DFT results

1. SnCdCu2SSe3 [Cm]: TASK mean electron effective mass 0.09 m_e
2. Nb4Zr [R-3m]: PBEsol lowest optical phonon at the zone centre (negative if imaginary) 115.7 cm⁻¹